{"formula": "CoCuSn₄", "sg": "R3̄m, no. 166", "xc": "HSE", "remark": "doubtful: it includes the strain energy of another functional's geometry", "formation energy per atom [eV atom⁻¹]": 0.09}
{"formula": "Ba₂InPt₂", "sg": "C2/c, no. 15", "xc": "r²SCAN", "formation energy per atom [eV atom⁻¹]": -0.85}